First-principles data

Ba3Cu2 in P-3m1 was studied in r2SCAN, where its N(E_F) equals 0.69 per eV per atom.